First-principles data

Crystal & Space group & Case & Theory & Result \\
\hline
Tl2WBr6 & Fm-3m & -2% biaxial strain in the (111) plane & PBEsol & volume 28 Å³ per atom \\
magnesium boronitride (Mg$_{3}$BN$_{3}$) & P4/mmm & -0.75% biaxial strain in the (100) plane & PET-MAD-S 1.6 (machine-learned potential) & E$_{strained}$ − E$_{unstrained}$ 1.203 meV per atom; average in-plane normal stress (+ tensile, − compressive) -2.440 GPa \\
In2Ga3P4Sb & Cm & on the lattice of In2Al3P4Sb & HSE06 & computed lowest direct bandgap 1.400 eV \\
Hf2NbMo3 & R-3m & +2% biaxial strain in the (0001) plane & MN12-SX & computed electronic band gap 0.0 eV \\